We ran HSE06+D3 on Si2OSe3 (C2/m) and found that its average distance from O to its 2 nearest neighbors is 1.683 angstrom.